[DFT-PBEsol] cubic Cr₃Si in Pm-3n, cubic: density of states within about 0.2 eV of the Fermi level = 0.690 states/eV per atom
[rVV10] Zr3Se2Te4 in P-3m1, -1.5% biaxial strain in the (0001) plane: density of states within about 0.2 eV of the Fermi level = 0.315 states/eV per atom, energy relative to the unstrained cell = 3.280 meV/atom, mean in-plane stress, positive in tension = -1.205 GPa
[DFT-PBEsol] tetragonal V₂Al in I4/mmm, tetragonal: density of states within about 0.2 eV of the Fermi level = 0.899 states/eV per atom, mean Fermi velocity = 2.880 10⁵ m/s, shear modulus (Hill average) = 97.50 GPa, Young's modulus (Hill average) = 243.0 GPa, elastic constant C11 = 253.9 GPa, elastic constant C12 = 138.7 GPa
[DFT-PBEsol] rhombohedral Mg₂NiGaO₆ in R3, rhombohedral, biaxially strained by -0.5% in the (0001) plane: density of states within about 0.2 eV of the Fermi level = 0.594 states/eV per atom, spin polarisation near the Fermi level = -68.10 %, largest spin moment on one atom = 0.235 μB, energy relative to the unstrained cell = 0.589 meV/atom, mean in-plane stress, positive in tension = -1.570 GPa
[DFT-r2SCAN] monoclinic WCo₂ in C2/m, monoclinic, keeping the TaCo₂ lattice (remark: doubtful: it relaxed to a cell whose proportions differ from the given one's by over 8%): density of states within about 0.2 eV of the Fermi level = 0.681 states/eV per atom, spin polarisation near the Fermi level = 28.40 %, largest spin moment on one atom = 1.662 μB
[DFT (LDA)] tetragonal Sr₂MgPd₄Sb₃ in P-4m2, tetragonal, biaxially strained by +3.6% in the (100) plane: density of states within about 0.2 eV of the Fermi level = 0.472 states/eV per atom
[MS0] RuPd3Ge2Si2 in P4mm, +0.75% biaxial strain in the (001) plane: density of states within about 0.2 eV of the Fermi level = 0.194 states/eV per atom, spin polarisation near the Fermi level = 14.85 %, largest spin moment on one atom = 0.567 μB
[DFT-HSE06] HCl in Pm-3m, at 1.5 GPa: density of states within about 0.2 eV of the Fermi level = 0.569 states/eV per atom, mean Fermi velocity = 5.276 10⁵ m/s
[optB88-vdW] rhombohedral Nb₂CSe₂ in R-3m, rhombohedral, biaxially strained by +2% in the (0001) plane (remark: doubtful: the average over energy may be far from the value at the Fermi level itself, and can even change the other way): density of states within about 0.2 eV of the Fermi level = 0.260 states/eV per atom
[WC] tetragonal ScPt₂Cu in P4/mmm, tetragonal, keeping the ScPt₂Hg lattice: density of states within about 0.2 eV of the Fermi level = 0.199 states/eV per atom, mean Fermi velocity = 5.515 10⁵ m/s
[mBEEF] orthorhombic Fe₃Pd in Immm, orthorhombic: density of states within about 0.2 eV of the Fermi level = 0.650 states/eV per atom, mean Fermi velocity = 4.157 10⁵ m/s, spin polarisation near the Fermi level = -60.12 %, largest spin moment on one atom = 2.909 μB
[DFT-PBEsol] hexagonal MoN in P6₃/mmc, hexagonal, +0.8% uniaxial deformation along [1-100]: density of states within about 0.2 eV of the Fermi level = 0.382 states/eV per atom, energy relative to the unstrained cell = 1.055 meV/atom, uniaxial stress, positive in tension = 4.277 GPa